MoReS3Te in P3m1 / PBE+D3(BJ) / formation energy per atom: -0.55 eV per atom